an adlayer of SiCl on Si-terminated CoSi2(111), 1.12 nm² cell
functional: rev-vdW-DF2
remark: not checked against measurements; the surface itself rearranges
adsorbate formation energy, averaged over all adsorbates at 11.7/nm², with respect to SiH<sub>4</sub>(g), HCl(g) and H<sub>2</sub>(g): -0.84 eV

ZrCp(NMe2)3 adsorbed on hydroxylated monoclinic HfO2(-111), with 2.3 terminal OH, 2.3 bridging OH and 2.3 H2O per nm², molecular adsorption, coverage 0.76 nm⁻²
functional: r2SCAN+rVV10
deformation energy of the surface: 0.17 eV
adsorbate contribution to the deformation energy: 0.12 eV
interaction energy between the deformed adsorbate and the deformed surface: -1.32 eV
ΔE<sub>c</sub>,nl on adsorption (nonlocal dispersion term): -0.69 eV

O-doped ferromagnetic Ni(111) (one Ni site substituted, 2.0 Å below the surface), off-site relaxation of O
functional: BEEF-vdW on rescaled rev-vdW-DF2 geometries
remark: the same calculation in rev-vdW-DF2 missed its lab check on pure metals; metastable, as the impurity lies over 1 eV lower away from the site
substitution energy with O referenced to gas-phase H<sub>2</sub>O minus H<sub>2</sub> and Ni to ferromagnetic bulk Ni: 2.91 eV
energy of segregation from the corresponding site 4.0 Å deep to this site (negative if favorable): -0.18 eV

splitting of adsorbed CH<sub>3</sub>CHCH<sub>2</sub> into adsorbed CH<sub>3</sub>CCH<sub>2</sub> and one hydrogen adatom on the nitrogen-terminated (10-11) plane of epsilon-phase TaN
functional: harmonic transition-state theory on RPBE//rev-vdW-DF2
200 °C forward rate constant, log10(k/s⁻¹): 7.2
300 °C forward rate constant, log10(k/s⁻¹): 8.3
400 °C forward rate constant, log10(k/s⁻¹): 9.1
log10 of the site-normalized backward rate constant in s⁻¹ at unit coverages, 300 °C: 4.0
common logarithm of the reaction probability per molecule striking the surface from the gas at 300 °C: -1.7

an O vacancy in a stack of monoclinic HfO2(001) between TaC(001) electrodes, 6.3 Å from the electrode's outer plane at interface 1, in the monoclinic HfO2, at a site bonded to 3 Hf, 7.5×10¹³ per cm²
functional: LAK
remark: one site in one model; not checked against measurements
E<sub>form</sub> (E<sub>F</sub> = electrode Fermi level, μ referenced to molecular O<sub>2</sub>): 6.32 eV
O scavenging energy, site to electrode interstitial (negative if favorable): 8.00 eV
energy change on transferring O from this site to a pre-existing C vacancy in the gate metal (negative if favorable): 3.67 eV
segregation energy of this site's O to the nearer interface (negative = segregation favored): 2.12 eV

BHOC(CF<sub>3</sub>)(CHC(CF<sub>3</sub>)(O))(ads) → BOC(CF<sub>3</sub>)(CHC(CF<sub>3</sub>)(O))(ads) + H(ads) on Ir(211)
functional: harmonic transition-state theory on optB88-vdW//rev-vdW-DF2
remark: the same calculation in rev-vdW-DF2 missed its lab check on barriers
200 °C forward rate constant, log10(k/s⁻¹): 8.0
300 °C forward rate constant, log10(k/s⁻¹): 9.0
400 °C forward rate constant, log10(k/s⁻¹): 9.7
log10 of the site-normalized backward rate constant in s⁻¹ at unit coverages, 300 °C: -0.4

bare W(110) slab, reaction Ru(EtCp)2 → Ru(EtCp)* + EtCp* (Ru(EtCp)2 = bis(ethylcyclopentadienyl)ruthenium) at a full inhibitor layer of bis(dimethylamino)dimethylsilane (bound by SiMe2(NMe2)2 → SiC4H12N* + C2H6N*; 1.3 per nm²), surface cell area 1.48 nm², p = 10 Pa
functional: transition-state theory on rev-vdW-DF2//r2SCAN+rVV10
remark: not checked against measurements; from a constrained structure, not a true saddle; the inhibitors move aside, over an unknown barrier; with estimated vibrations
log10 of the net rate per site in s⁻¹ at 150 °C, ignoring competing reactions: -24.2
log10 of the net rate per site in s⁻¹ at 250 °C, ignoring competing reactions: -20.0
log10 of the net rate per site in s⁻¹ at 350 °C, ignoring competing reactions: -18.2

pseudomorphic Mo overlayer on clean MgO(100), 2 atomic layers
functional: r2SCAN+rVV10
work function: 4.34 eV
nearest-neighbour distance between first-layer atoms and substrate O atoms: 2.33 Å
average Bader charge of the first-layer atoms: -0.02 e
magnitude of the Hirshfeld spin population N↑ − N↓ per atom in the top layer: 0.00 Bohr magnetons
surface d-band center vs. E<sub>F</sub>, top layer: -0.23 eV

surface reaction Al(C<sub>2</sub>H<sub>5</sub>)<sub>3</sub>Cl* + ScCl<sub>2</sub>* ⟶ Al(C<sub>2</sub>H<sub>5</sub>)<sub>2</sub>Cl* + Sc(C<sub>2</sub>H<sub>5</sub>)Cl<sub>2</sub>* on the Al/Sc-terminated Al<sub>3</sub>Sc(111) slab
functional: harmonic transition-state theory on optB88-vdW//rev-vdW-DF2
remark: the same calculation in rev-vdW-DF2 missed its lab check on barriers; the saddle is only one stage's, and another may be higher; DFT didn't follow the whole path
log10 of the forward rate constant in s⁻¹ at 200 °C, per site at unit coverages: 10.5
log10 of the forward rate constant in s⁻¹ at 300 °C, per site at unit coverages: 10.8
log10 of the forward rate constant in s⁻¹ at 400 °C, per site at unit coverages: 11.1
log10 of the site-normalized backward rate constant in s⁻¹ at unit coverages, 300 °C: 4.1

amorphous InGaZnO<sub>4</sub> with a low mass density of 5.53 g cm⁻³, H atom (neighbours In at 1.88 Å (which has 4 O), In at 1.92 Å (4 O); nearest O at 2.74 and 2.82 Å) at an O vacancy holding one H (charge +1; as H on metal; the missing O was bonded to 2 In and 1 Ga; nearest metals In at 2.0 Å, In at 2.2 Å, Ga at 2.9 Å, Ga at 3.1 Å and Zn at 3.2 Å)
functional: r2SCAN
remark: such values missed their lab check, which had only other elements; a learned potential made the glass
²H C_Q: 0.048 MHz
electric field gradient asymmetry parameter: 0.43

Rh adatom (single) on Rh(111), top layer Rh_3Pb in composition
functional: RPBE
remark: not checked against measurements; the added element's arrangement is assumed
activation energy for adatom hopping along the easiest direction: 0.551 eV
barrier for replacement of a surface-layer atom by the adatom (exchange process): 0.936 eV

wurtzite GaN with Zn on 16.7% of the cation sites and Si on 16.7% of the cation sites, stress-free, one quasi-random Ga32Zn8Si8N48 cell, single domain
functional: r2SCAN
remark: the same calculation in r2SCAN+rVV10 missed its lab check
piezoelectric coefficient d<sub>33</sub>: 2.4 pm/V
piezoelectric coefficient d<sub>31</sub>: -1.3 pm/V
piezoelectric coefficient d<sub>15</sub>: -2.8 pm/V
effective thin-film piezoelectric constant d33,f, clamped in plane, along c: 1.72 pm/V